Simulation summary

| Formula | Method | Remark | Result |
|---|---|---|---|
| single ruthenium adatom at a close-packed step of Ir(100) | r²SCAN+rVV10 | functionals disagree on its spin | d(Ir)_min at the bottom of the step 2.53 Å; Bader atomic charge at the step foot 0.35 e; absolute value of the Hirshfeld magnetic moment at the step's foot 1.78 μB |
| Rh monomer on a pseudomorphic Ir monolayer supported on Rh(111) | PBEsol | the added element's arrangement is assumed | minimum adatom–Ir distance at the TS of the lowest-barrier hop 2.41 Å; height above the topmost atom of the clean surface at the saddle point of the lowest-barrier hop 1.96 Å; atoms-in-molecules (AIM) charge at the saddle point of the minimum-barrier hop 0.10 e; size of the adatom's Hirshfeld spin moment at the activated state of the easiest hop 0.00 μB |
| a single Mo adatom on one layer of pseudomorphic Ir on Ru(0001) | r²SCAN+rVV10 | the added element's arrangement is assumed | minimum adatom–Ir distance at the TS of the lowest-barrier hop 2.29 Å; height above the topmost atom of the clean surface at the saddle point of the lowest-barrier hop 1.79 Å; atoms-in-molecules (AIM) charge at the saddle point of the minimum-barrier hop 0.79 e; size of the adatom's Hirshfeld spin moment at the activated state of the easiest hop 0.00 μB |